## Mn$_2$Al$_3$Si (space group C2)
DFT (r2SCAN) results
average vacancy-set energy: 1.37 eV